r2SCAN predicts that LiSc$_{4}$AlS$_{8}$ (F$\bar{4}$3m) has an E$_{form}$ of -1.97 eV atom⁻¹. r2SCAN predicts that BaLaSbO5 (I4/mmm) has an E$_{form}$ of -2.60 eV atom⁻¹.